DFT results

LDA gives the (0 0 1) facet of titanium oxide TiO2 [No. 62] (13.6 Å film) an electron affinity of 4.51 eV. Experimentally, TiO2 (phase not stated) has an electron affinity of 4.1 eV (from conduction band minimum versus vacuum).
PBEsol gives Ca substituting for Mg (site 2 of 2) in Mg3B2O6 [Pnnm] (1 in 12) a lattice constant a of 4.545 Å, a lattice constant b of 5.460 Å, a lattice constant c of 8.390 Å, a mean distance from the doped site to its 6 nearest neighbours of 2.267 Å and a change in volume per atom of 2.055 %.
r2SCAN+D3(BJ) predicts that an iodine dopant on a selenium site (next to 3 Hf) in hafnium tin selenide HfSnSe4 [No. 164] (1 in 16) (remark: doubtful) has a net spin moment of the cell of 0.335 μB and a largest spin moment on one atom of 0.067 μB.
PBEsol gives the (110) surface of 3C-SiC [F-43m] (6.2 Å film, hydrogen-capped) an electron affinity of 2.82 eV.
B3LYP gives a neutral silicon antisite on the germanium site in ordered Ge1.5Si1.5N4 [No. 174] (28-atom cell) a calculated widest gap near the Fermi level of 5.260 eV and a calculated gap between filled and empty levels of 5.260 eV.
PBEsol gives Ti2Cu intermetallic [No. 139] a density of states within about 0.2 eV of the Fermi level of 0.592 states/eV per atom and a mean Fermi velocity of 3.296 10⁵ m/s.
LDA gives ordered Ba0.75Sr0.25F2 [No. 221] (remark: doubtful: it includes the strain energy of another functional's geometry) an energy of mixing from BaF2 and SrF2 in the Fm-3m structure of 10.77 meV/atom.
PBE+U predicts that Mg3Tm intermetallic [No. 221] has a density of states within about 0.2 eV of the Fermi level of 0.726 states/eV per atom, a mean Fermi velocity of 6.101 10⁵ m/s, a spin polarisation near the Fermi level of 0.49 % and a largest spin moment on one atom of 1.024 μB.
PBE predicts that a neutral vacancy on the tin sublattice (site 3 of 4) in ordered Sn0.25Ge0.125Si0.625 [No. 8] (48-atom cell) (remark: doubtful) has a net spin moment of the cell of 0.356 μB and a largest spin moment on one atom of 0.022 μB.
WC gives the (001) surface of VW2Si6 [Fmmm] (20.4 Å film) (remark: doubtful: it includes the strain energy of another functional's geometry) a surface energy of 2.58 J/m².
PET-MAD-S 1.6 (machine-learned potential) predicts that RuCu2Al6 intermetallic [No. 164] has a volume of 16.2 Å³ per atom.
PET-MAD-S 1.6 (machine-learned potential) gives Al4B2P5N [P1] a formation energy of -0.56 eV per atom.
LDA gives ordered AlP0.5As0.5 (11-20) [No. 160] (7.9 Å film) an electron affinity of 4.57 eV.
PBEsol predicts that a neutral cadmium antisite on the magnesium site in ordered Mg0.5Cd0.5S [No. 156] (36-atom cell, from the pure elements) has a formation energy of 1.59 eV.
SevenNet-l3i5+D3(BJ) (machine-learned potential) predicts that the yttrium scandium aluminum nitride YScAl3N5 [No. 44] has a highest zone-centre vibration of the computed cell of 786.7 cm⁻¹.
LDA predicts that ordered In0.4Ga0.4Al0.2P0.2As0.8 [No. 8] (remark: doubtful: it includes the strain energy of another functional's geometry) has an energy of mixing from Ga4AlPAs4 and In4AlPAs4 in the Imm2 structure of 6.845 meV/atom.